Computed values

At the PBEsol level, monoclinic Cr5ScN6 [C2/m, #12] (at 4 GPa) shows a net magnetization of 0.89 Bohr magnetons per atom. According to PBEsol, tetragonal PdPt4Fe [P4/mmm, #123] (spins up-up-down) (remark: doubtful) has a net magnetization of 0.19 Bohr magnetons per atom. At the HSE06 level, Zr2IrCo [R-3m] (on the lattice of Ti2IrCo) shows a net magnetization of 0.00 Bohr magnetons per atom. At the r2SCAN level, tetragonal Cd5TiSc4 [P4/mmm, #123] (+1% biaxial strain in the (110) plane) shows a net magnetization of 0.15 Bohr magnetons per atom. At the HSE06 level, tetragonal ZnMn2W [P4/mmm, #123] shows a net magnetization of 1.44 Bohr magnetons per atom. At the HSE06 level, Co2FeAl [Fm-3m] (+0.8% biaxial strain in the (110) plane) shows a net magnetization of 1.25 Bohr magnetons per atom. Experiment gives unstrained Co2FeAl (L2_1, Fm-3m) a saturation moment per atom of 1.32 μB (4 K). At the LDA level, hexagonal AlMn3 [P6_3/mmc, #194] (on the lattice of Mn3Ga) shows a net magnetization of 0.36 Bohr magnetons per atom. At the HSE06 level, tetragonal NiSrO2 [P4/mmm, #123] shows a net magnetization of 0.00 Bohr magnetons per atom. According to r2SCAN, Co9AgCu2 [P-1] has a net magnetization of 1.41 Bohr magnetons per atom. At the HSE06 level, tetragonal MoCs2OCl5 [I4mm, #107] shows a net magnetization of 0.11 Bohr magnetons per atom. According to PBEsol, tetragonal PdNi5 [P4/mmm, #123] (spins ferromagnetic) has a net magnetization of 0.57 Bohr magnetons per atom. According to MS1, monoclinic VTi3O8 [Pm, #6] has a net magnetization of 0.08 Bohr magnetons per atom. According to SOGGA, tetragonal NbCoMnSi2 [I-4m2, #119] (on the lattice of MnCoZrSi2) has a net magnetization of 0.34 Bohr magnetons per atom. According to PBEsol, orthorhombic CuCo2Sr2O5 [Amm2, #38] has a net magnetization of 0.35 Bohr magnetons per atom. At the PBEsol level, tetragonal Ga4CoMn3 [P4/mmm, #123] (+1% biaxial strain in the (110) plane) shows a net magnetization of 0.90 Bohr magnetons per atom. At the PBEsol level, orthorhombic Au3Ni3Mo2 [Pmmn, #59] (on the lattice of Mo2Pd3Au3) shows a net magnetization of 0.17 Bohr magnetons per atom. At the HSE06 level, orthorhombic Co4PtMn [Cmmm, #65] shows a net magnetization of 2.09 Bohr magnetons per atom. According to LDA, hcp Co has a net magnetization of 1.64 Bohr magnetons per atom. In experiments on Co (P63/mmc), the saturation moment per atom is 1.7 μB (bulk). According to LAK, cubic Co7Mn [Fm-3m, #225] (+2% biaxial strain in the (001) plane, other dimensions held) has a net magnetization of 2.00 Bohr magnetons per atom. At the SCAN level, LuCu6N8 [Fm-3m] (remark: doubtful: the run may have ended in a false, metastable or unconverged electronic or spin state) shows a net magnetization of 0.00 Bohr magnetons per atom. At the PBEsol level, rhombohedral RuLaBa2O6 [R-3, #148] shows a net magnetization of 0.30 Bohr magnetons per atom. According to HSE06, orthorhombic SnMoSe4 [Imm2, #44] (on the lattice of ZrSnSe4) has a net magnetization of 0.33 Bohr magnetons per atom. At the PBEsol level, cubic CoFeTiGe [F-43m, #216] (on the lattice of CrFeCoGe) shows a net magnetization of 0.25 Bohr magnetons per atom. At the PBEsol level, orthorhombic Al2Hg2FeMn3 [Fmmm, #69] (on the lattice of Mn3FeZn2Al2) shows a net magnetization of 1.15 Bohr magnetons per atom. According to LDA, tetragonal Zn3Mn2Zr [P4/mmm, #123] (remark: not the ground state) has a net magnetization of 0.95 Bohr magnetons per atom. According to PBEsol, CaLaMn4Ge4 [P4/mmm] has a net magnetization of 0.78 Bohr magnetons per atom. At the LDA level, monoclinic MnSn2Te4 [C2/m, #12] (spins up-up-down) shows a net magnetization of 0.16 Bohr magnetons per atom. At the optB86b-vdW level, cubic SnPt2Cr [Fm-3m, #225] (remark: not the ground state) shows a net magnetization of 0.90 Bohr magnetons per atom. At the BEEF-vdW level, hexagonal Zn2AuEu2Sb3 [P6_3/mmc, #194] (at 0.5 GPa) shows a net magnetization of 1.75 Bohr magnetons per atom. At the r2SCAN+rVV10 level, trigonal MnLiRb2H6 [P-3m1, #164] shows a net magnetization of 0.20 Bohr magnetons per atom. According to MS-PBEl, RhCoRu2Ni2 [Cm] (at 8 GPa) has a net magnetization of 0.45 Bohr magnetons per atom. At the LDA level, rhombohedral MnF6 [R-3, #148] shows a net magnetization of 0.14 Bohr magnetons per atom.